Simulation summary

As dangling bond (backed by one Al, one Ga and one In) with added S near the interface of Al2O3 on As-terminated In0.5Ga0.5As(001), in In0.5Ga0.5As, 0.8 Å from the lower As-terminated In0.5Ga0.5As(001)/Al2O3 interface (no. 2) by HSE06 (remark: one site in one model; the carrier is trapped on other atoms nearby; the site was built around H, so may be tight; a lower structure may be missing; the passivant also bonds to other atoms; not checked against measurements) → dissociation energy for release of a free S atom, defect charge q = 0 in both initial and final states 3.43 eV
missing O atom with S added, near the boundary of amorphous HfO2 on amorphous SiO2, 1.2 Å from interface 1 on the amorphous HfO2 side by HISS (remark: one site in one model; includes a wider rearrangement of the stack; not checked against measurements) → dissociation energy for release of a free S atom, defect charge q = 0 in both initial and final states 6.05 eV, energy required to remove the S atom to a free atom, with the Fermi level at the CBM of amorphous HfO2 6.05 eV